DFT results

gas-phase ion-pair formation e⁻ + SnCl4(py) → SnCl4⁻ + pyridine⁺ + e⁻, py: pyridine
functional: PBE0-D3(BJ)//ωB97X-D3(BJ)
remark: not checked against measurements
thermochemical threshold at 0 K: 7.12 eV

Br⁻ + VBr3⁺ ion-pair channel of gas-phase VBr4 under electron impact
functional: CCSD(T)//ωB97X-D3(BJ)
remark: not checked against measurements; some of this molecule's thresholds have a large triples correction
thermochemical threshold at 0 K: 8.03 eV

gas-phase ion-pair formation e⁻ + HfCl(NMe2)3 → HfCl(NMe2)2⁺ + NMe2⁻ + e⁻
functional: B2GP-PLYP-D3(BJ)//ωB97X-D3(BJ)
remark: not checked against measurements
thermochemical threshold at 0 K: 9.75 eV

gas-phase reaction e + FeBr2(CO)4 → FeBr(CO)4 + Br⁺ + 2e
functional: B2GP-PLYP-D3(BJ)//ωB97X-D3(BJ)
remark: not checked against measurements; the double hybrid and the other functionals disagree
thermochemical threshold at 0 K: 13.00 eV

production of OH⁻ plus TaF3 by dissociative attachment of a free electron to vapor-phase TaF3(OH)
functional: B2GP-PLYP-D3(BJ)//ωB97X-D3(BJ)
remark: not checked against measurements
thermochemical threshold at 0 K: 3.01 eV

gas-phase ion-pair formation e⁻ + 4-MeOC6H4NH2 → C7H7O⁺ (SMILES COc1cc[c]cc1) + NH2⁻ + e⁻, parent molecule: 4-methoxyaniline
functional: r2SCAN-D4//ωB97X-D3(BJ)
remark: not checked against measurements; a ground state's spin is unsure
thermochemical threshold at 0 K: 11.58 eV

the gas-phase ion-pair formation e⁻ + Co(CO)2 → Co(CO)⁻ + CO⁺ + e⁻
functional: CCSD(T)//ωB97X-D3(BJ)
remark: not checked against measurements
thermochemical threshold at 0 K: 14.97 eV

the gas-phase dissociative ionization e⁻ + BMe2Cl → BMeCl⁺ + CH3 + 2 e⁻
functional: CCSD(T)//ωB97X-D3(BJ)
remark: not checked against measurements
thermochemical threshold at 0 K: 11.14 eV

electron-attachment-induced fragmentation of vapor-phase MoF3Cl into MoF3⁻ and neutral Cl
functional: B2GP-PLYP-D3(BJ)//ωB97X-D3(BJ)
remark: not checked against measurements; a ground state's spin is unsure
thermochemical threshold at 0 K: 2.08 eV

the gas-phase dissociative ionization e⁻ + Mo(PhEt)(CO) → Mo(PhEt) + CO⁺ + 2 e⁻, PhEt: ethylbenzene
functional: r2SCAN-D4//ωB97X-D3(BJ)
remark: not checked against measurements
thermochemical threshold at 0 K: 16.30 eV

the gas-phase dissociative ionization e⁻ + ZnH(OEt) → Zn(OEt) + H⁺ + 2 e⁻
functional: CCSD(T)//ωB97X-D3(BJ)
remark: not checked against measurements
thermochemical threshold at 0 K: 17.07 eV

the gas-phase dissociative ionization e⁻ + MoCp(allyl)(CO)2 → Mo(allyl)(CO)2 + Cp⁺ + 2 e⁻
functional: B2GP-PLYP-D3(BJ)//ωB97X-D3(BJ)
remark: not checked against measurements; a ground state's spin is unsure
thermochemical threshold at 0 K: 13.37 eV

gas-phase dissociative ionization e⁻ + ZnMe2 → ZnMe⁺ + CH3 + 2 e⁻
functional: r2SCAN-D4//ωB97X-D3(BJ)
remark: not checked against measurements
thermochemical threshold at 0 K: 10.38 eV

gas-phase dissociative electron attachment e⁻ + HNEt2 → NHEt⁻ + C2H5, parent molecule: diethylamine
functional: r2SCAN-D4//ωB97X-D3(BJ)
remark: not checked against measurements
thermochemical threshold at 0 K: 2.65 eV

H⁻ production by DEA to gas-phase GaHI with GaI as the neutral fragment
functional: r2SCAN-D4//ωB97X-D3(BJ)
remark: not checked against measurements
thermochemical threshold at 0 K: 0.54 eV

gas-phase ion-pair formation e⁻ + IrCp(NCMe) → IrCp⁻ + MeCN⁺ + e⁻, NCMe: acetonitrile
functional: ωB97M-V//ωB97X-D3(BJ)
remark: not checked against measurements
thermochemical threshold at 0 K: 12.47 eV

production of SiH3⁻ plus Zr(SiH3)3 by dissociative attachment of a free electron to vapor-phase Zr(SiH3)4
functional: r2SCAN-D4//ωB97X-D3(BJ)
remark: not checked against measurements
thermochemical threshold at 0 K: 0.93 eV

Cl⁻ production by DEA to gas-phase VCl4 with VCl3 as the neutral fragment
functional: r2SCAN-D4//ωB97X-D3(BJ)
remark: not checked against measurements
thermochemical threshold at 0 K: -0.10 eV

gas-phase electron-impact dissociative ionization SiF(OH)3 + e⁻ → OH⁺ + SiF(OH)2 + 2e⁻
functional: ωB97M-V//ωB97X-D3(BJ)
remark: not checked against measurements
thermochemical threshold at 0 K: 18.89 eV

the gas-phase dissociative ionization e⁻ + SnMe2(OH)2 → SnMe(OH)2 + CH3⁺ + 2 e⁻
functional: B2GP-PLYP-D3(BJ)//ωB97X-D3(BJ)
remark: not checked against measurements
thermochemical threshold at 0 K: 12.61 eV

O⁻ + MoCl4⁺ ion-pair channel of gas-phase MoOCl4 under electron impact
functional: ωB97M-V//ωB97X-D3(BJ)
remark: not checked against measurements; unsure, as CCSD(T) disagrees
thermochemical threshold at 0 K: 11.84 eV

H⁻ + SiClBrI⁺ ion-pair channel of gas-phase SiHClBrI under electron impact
functional: B2GP-PLYP-D3(BJ)//ωB97X-D3(BJ)
remark: not checked against measurements
thermochemical threshold at 0 K: 10.58 eV

gas-phase dissociative electron attachment e⁻ + SiH3(NHtBu) → SiH3 + NHtBu⁻
functional: r2SCAN-D4//ωB97X-D3(BJ)
remark: not checked against measurements
thermochemical threshold at 0 K: 3.14 eV

gas-phase electron-impact dissociative ionization e + SnBr3 → SnBr2⁺ + Br + 2e
functional: B2GP-PLYP-D3(BJ)//ωB97X-D3(BJ)
remark: not checked against measurements
thermochemical threshold at 0 K: 10.87 eV

gas-phase reaction e + NbO(OH)2 → Nb(OH)2 + O⁺ + 2e
functional: PBE0-D3(BJ)//ωB97X-D3(BJ)
remark: not checked against measurements
thermochemical threshold at 0 K: 20.90 eV

Cl⁻ + IrH2Cl⁺ ion-pair channel of gas-phase IrH2Cl2 under electron impact
functional: ωB97M-V//ωB97X-D3(BJ)
remark: not checked against measurements
thermochemical threshold at 0 K: 8.90 eV

gas-phase ion-pair formation e⁻ + GaCl2(StBu) → GaCl(StBu)⁺ + Cl⁻ + e⁻
functional: ωB97M-V//ωB97X-D3(BJ)
remark: not checked against measurements
thermochemical threshold at 0 K: 7.62 eV

electron-attachment-induced fragmentation of vapor-phase ReOBr into ReBr⁻ and neutral O
functional: B2GP-PLYP-D3(BJ)//ωB97X-D3(BJ)
remark: not checked against measurements; includes a large, rough spin-orbit shift
thermochemical threshold at 0 K: 5.12 eV

gas-phase dissociative electron attachment e⁻ + ZrCl2(OMe)2 → ZrCl(OMe)2⁻ + Cl
functional: B2GP-PLYP-D3(BJ)//ωB97X-D3(BJ)
remark: not checked against measurements
thermochemical threshold at 0 K: 4.55 eV

the gas-phase dissociative ionization e⁻ + Ru(Me-amd)2(CO) → Ru(Me-amd)2⁺ + CO + 2 e⁻, Me-amd: N,N'-dimethylacetamidinato
functional: ωB97M-V//ωB97X-D3(BJ)
remark: not checked against measurements; a ground state's spin is unsure
thermochemical threshold at 0 K: 7.68 eV

electron-attachment-induced fragmentation of vapor-phase TeO2(OH) into TeO(OH)⁻ and neutral O
functional: CCSD(T)//ωB97X-D3(BJ)
remark: not checked against measurements
thermochemical threshold at 0 K: 0.84 eV

the gas-phase dissociative electron attachment e⁻ + AsH(SiH3) → AsH + SiH3⁻
functional: r2SCAN-D4//ωB97X-D3(BJ)
remark: not checked against measurements
thermochemical threshold at 0 K: 1.26 eV